Computed values

r2SCAN+rVV10 predicts that HgPt(CN)2 (P21) has a formation energy per atom of 0.34 eV atom⁻¹.